Ru2TiO6 (P2_1/c) by r²SCAN -> gain of a non-collinear order over the lowest collinear one 0.0 meV per magnetic atom, gain of a non-collinear order with the crystal held 0.0 meV per magnetic atom, gain of a non-coplanar order over the lowest flat or collinear one 0.0 meV per magnetic atom, gain of the lowest order found, collinear or not, over the try's own 4.8 meV per magnetic atom, net moment per magnetic atom with spins free to turn 0.00 μB, magnetisation with spins free to turn 0.00 T
VO (vanadium monoxide) (P6_3/mmc) by r²SCAN+U -> gain of a non-collinear order over the lowest collinear one 0.0 meV per magnetic atom, gain of a non-collinear order with the crystal held 25.5 meV per magnetic atom, gain of a non-coplanar order over the lowest flat or collinear one 0.0 meV per magnetic atom, gain of the lowest order found, collinear or not, over the try's own 0.0 meV per magnetic atom, net moment per magnetic atom with spins free to turn 0.00 μB, magnetisation with spins free to turn 0.00 T